DFT results

CdMgTe₄Zn₂ [#6] was studied in DFT-r2SCAN, where its ρ_calc equals 5.129 g/cm^3, its average nearest-neighbor distance ⟨dNN⟩ equals 2.692 Å, its lattice parameter along the a axis equals 7.701 Å, its lattice parameter b equals 4.456 Å, its unit cell dimension c equals 7.772 Å and its ∠(a, c) of the conventional cell equals 109.2 degrees. Within TM, S₂TeZn₃ [#24] is found to have an electron effective mass of 0.13 mₑ. BaF₃Fr [#161] was studied in r²SCAN+SOC, where its electron effective mass equals 0.43 mₑ. LaNbO₆Pb₂ [#87] was studied in DFT-HSE06, where its E_form equals -2.27 eV atom⁻¹. Al₇As₂Sb₅ [#160] (-2% uniaxial strain along [11-20]) was studied in DFT-HSE06 (remark: without LO-TO splitting), where its ω_max(Γ) equals 373 cm⁻¹. Within r²SCAN+D3(BJ), Cs2CdCl2Br2 [I4/mmm] is found to have an E_form of -1.93 eV atom⁻¹. Pb2Nb2O7 [Cmc21] was studied in DFT-r2SCAN (remark: without LO-TO splitting), where its ω_max(Γ) equals 852 cm⁻¹. Within optPBE-vdW, KHI2 [R-3m] is found to have a theoretical Eg^dir of 3.687 eV. Within DFT-HSE06, Co₃Ir₅Nb₄ [#10] is found to have a density of electronic states g(E) within roughly 0.4 eV on either side of the Fermi level of 0.595 states/eV per atom, a spin polarization near the Fermi level of -6.49 % and a maximum atom-resolved spin moment of 2.157 μB. Within DFT-PBEsol, MgTiF6 [Fm-3m] is found to have a lowest optical-branch frequency at the BZ center (negative for an imaginary mode) of 13.99 cm⁻¹, a relative permittivity εr (electronic contribution, averaged over directions) of 2.231, a directionally averaged long-wavelength refractive index of 1.494 and an extraordinary minus ordinary refractive index of 0.000. Within HISS+SOC, Ag₂Br₄Zn [#82] is found to have an elastic constant C13 of 7.90 GPa, an elastic constant C33 of 12.32 GPa, an elastic constant C44 of 6.15 GPa, a ν_VRH of 0.298, a longitudinal wave velocity of the polycrystalline aggregate of 1.979 km s⁻¹ and a S-wave velocity of the polycrystalline material of 1.062 km s⁻¹. Within LAK, AsNb₄P₃ [#25] (-3% biaxial strain in the (001) plane) is found to have a density of electronic states g(E) within roughly 0.2 eV on either side of the Fermi level of 0.146 states/eV per atom. Br₄CsH₂K [#97] was studied in DFT-HSE06, where its atomic volume equals 33.0 Å³/atom. Within r²SCAN-L, CdMg₂S₂Se₂Zn [#5] is found to have an atomic volume of 24.0 Å³/atom. Within DFT-HSE06, BaCaCdSb₂ [#36] is found to have a theoretical VBM–CBM gap of 0.81 eV. Within DFT-PBEsol, ScNbO4 [Cmc21] (+1.6% biaxial strain in the (001) plane) is found to have an energy relative to the unstrained structure of 5.564 meV atom⁻¹ and a ⟨σ∥⟩ (tension positive) of 4.364 GPa.